Calculated properties

With r2SCAN meta-GGA, we obtain for a neutral S vacancy in Y2SSeH2 (P-3m1) (24-atom cell) a mean outward shift of the defect site's first shell of neighbours of -0.045 Å and a largest shift of a host atom of 0.105 Å. Calculations on a neutral Al-on-Ga antisite (site 2 of 3) in YGa6AlN8 (P-42m) (32-atom cell) with HSE06 hybrid DFT yield a theoretical widest gap near the Fermi level of 3.122 eV and a theoretical gap between filled and empty levels of 3.122 eV. With r²SCAN+rVV10, we obtain for ordered CoSi0.5Ge0.5 (Cm) (remark: doubtful: it includes the strain energy of another functional's geometry) an energy of mixing from CoGe and CoSi in the C2/m structure of 20.02 meV/atom. With r2SCAN meta-GGA, we obtain for P on the O site (P_O) (site 4 of 4) in Ba2V5O9 (P4/mmm) (1 in 18) a substitution energy of 6.94 eV. With r2SCAN meta-GGA, we obtain for the (11-20) facet of NaIBr2 (P6_3/mmc) (6.9 Å film) an electron affinity of 4.37 eV. With DFT-LDA, we obtain for Br on the S site (Br_S) (next to 1 Hf and 2 Zr) in a sheet of HfZrTaS6 (1 in 18) (remark: doubtful: it includes the strain energy of another functional's geometry) a substitution energy of -0.25 eV. Calculations on the (110) surface of PtCu (Pmc21) (7.9 Å film) with HSE06 hybrid DFT yield a density of states within about 0.2 eV of the Fermi level of 0.477 states/eV per atom. Calculations on Co2Ni2InSnSb2 (Pmm2) with HISS yield a volume of 16.4 Å³ per atom. With r2SCAN meta-GGA, we obtain for the (0 0 1) facet of ZrPdSb (Pnma) (7.9 Å film) a work function of 3.69 eV. With DFT-LDA, we obtain for LiScI4 (C2/m) a bulk modulus of 21 GPa. Calculations on the (1 0 0) facet of RbLi2F3 (I4/mmm) (3.9 Å film) with HSE06 hybrid DFT yield a surface energy of 0.36 J/m². Calculations on a (100) film of Sr2Ni3 (about 8 Å thick, with Eu for the outermost Sr) with r2SCAN meta-GGA (remark: doubtful: the cells may be in different spin or electronic states, so their differences needn't come from the stated change) yield a work function of 2.81 eV. With r²SCAN-L, we obtain for Zr2Ni4ZnAl (P-3m1) (remark: doubtful: it includes the strain energy of another functional's geometry) a formation energy of -0.53 eV per atom. With BLYP, we obtain for neutral antisite Ni on the Ag sublattice (Ni_Ag) in Ni4AgAl5 (P4/mmm) (40-atom cell) a density of states within about 0.4 eV of the Fermi level of 0.362 states/eV per atom. With r²SCAN+SOC, we obtain for Ti on the Sc site (Ti_Sc) (site 3 of 3) in Sc5Pt4Sn (P4/mmm) (1 in 20) a density of states within about 0.4 eV of the Fermi level of 0.640 states/eV per atom. Calculations on a sheet of La2PbI2 (R-3m) (2 layers) with rVV10 yield a theoretical smallest direct gap of 0.380 eV. Calculations on the (11-20) facet of Co4Pd2Ni (R3m) (6.4 Å film) with GGA-PBEsol yield a density of states within about 0.2 eV of the Fermi level of 1.134 states/eV per atom, a spin polarisation near the Fermi level of -69.45 % and a largest spin moment on one atom of 2.020 μB. Calculations on a sheet of InSb3S2Te4 (P1) (2 layers) with rVV10 yield an ionization potential of 5.42 eV. With DFT-LDA, we obtain for TiCu4Al (Cmmm) (remark: doubtful: it includes the strain energy of another functional's geometry) a formation energy of -0.22 eV per atom. Calculations on Cl on the S site (Cl_S) (site 1 of 3) in La3NiInS7 (P6_3) (1 in 14) with r2SCAN meta-GGA (remark: not the ground state) yield a lattice constant a of 10.18 Å, a lattice constant c of 6.294 Å, a mean distance from the doped site to its nearest neighbour of 2.505 Å and a change in volume per atom of -0.153 %. Calculations on a (10-10) film of CsVMo2O8 (about 15 Å thick, with Cr for the outermost Mo) with HSE06 hybrid DFT (remark: doubtful) yield a theoretical band gap of 0.28 eV. Calculations on ordered MgAl0.5Ga1.5GeN4 (Cm) with PET-OMAD-S (machine-learned potential) yield a volume of 11.6 Å³ per atom. With MACE-MPA-0 (machine-learned potential), we obtain for ordered YNiAl0.5Ga1.5 (Cm) a formation energy of -0.66 eV per atom. Calculations on Bi on the Sc site (Bi_Sc) in ScHCl (R-3m) (1 in 8) with r²SCAN+D3(BJ) yield a substitution energy of 4.62 eV.